{"compound": "uncovered (110) face of molybdenum", "system": "P atom (bonded to 4 Mo of the surface) of reacted PCl3 (split into P (on Mo) and 3 × Cl (on Mo)), areal coverage of 0.89 per square nanometer", "method": "r²SCAN+rVV10", "remark": "other products may be lower", "shortest bond length P-Mo (to the surface) [Å]": 2.37, "longest bond length P-Mo (to the surface) [Å]": 2.68, "height above the adsorbate-free surface's top heavy atom [Å]": 1.8}